{"compound": "Mg₂CuInS₄", "space_group": "I4̄2m", "system": "point defect Bi_S, 1 in 16", "method": "MACE-MPA-0 (machine-learned potential)", "substitution energy E_sub [eV]": 2.94}
{"compound": "P₂Se", "space_group": "P2₁/m", "system": "point defect I_Se, 1 in 8", "method": "HSE06+D3(BJ)", "remark": "doubtful: it includes the strain energy of another functional's geometry", "substitution energy E_sub [eV]": 0.82}
{"compound": "Nb₂Pd (100)", "space_group": "Fmmm", "system": "7.2 Å film", "method": "vdW-DF2", "remark": "doubtful: it includes the strain energy of another functional's geometry", "surface energy [J/m^2]": 1.86}
{"compound": "ordered GaP₀.₅As₀.₅ (010)", "space_group": "P2₁/m", "system": "17.6 Å film", "method": "r2SCAN", "VBM depth below vacuum [eV]": 5.03}
{"compound": "BaSrCdAs₂ (100)", "space_group": "Cmc2₁", "system": "9.0 Å film", "method": "PBEsol", "calculated minimum direct band gap [eV]": 0.619}
{"compound": "TaRu₃", "space_group": "Pm3̄m", "method": "LDA", "average DOS within approximately ±0.4 eV of the Fermi level [states/eV per atom]": 1.121}
{"compound": "NiAs-type AlP", "space_group": "P6₃/mmc", "system": "point defect Ru_Al, 1 in 18", "method": "PBEsol+DMFT", "largest persistent d-electron local moment in the paramagnet [μ_B]": 0.059, "max. instantaneous d moment [μ_B]": 1.358}
{"compound": "Y3MnAl3Si2", "space_group": "P-62m", "system": "(10-10) surface, 11.8 Å film", "method": "HSE06", "remark": "not the ground state; doubtful", "work function Φ [eV]": 2.89}
{"compound": "Sc₃AgAl₃Ge₂", "space_group": "P31m", "system": "point defect Al_Sc (q = 0), 27-atom cell, from the pure elements", "method": "SOGGA", "formation energy [eV]": 2.15}
{"compound": "Zn2PN3", "space_group": "Cmc21", "system": "Sb substituting for P, 25% Sb", "method": "HSE06", "lattice parameter along the a axis [Å]": 9.525, "b [Å]": 5.522, "c-axis length [Å]": 5.057, "average distance from the dopant site to its 4 nearest neighbors [Å]": 1.953, "ΔV_atom/V_atom [%]": 5.770}
{"compound": "Ga₂AlNP₂", "space_group": "I4̄m2", "method": "PET-OMat-S (machine-learned potential)", "formation energy per atom [eV per atom]": -0.34}
{"compound": "HfSHBr", "space_group": "R3m", "system": "2D form, 1 layer", "method": "rev-vdW-DF2", "calculated minimum direct band gap [eV]": 2.417}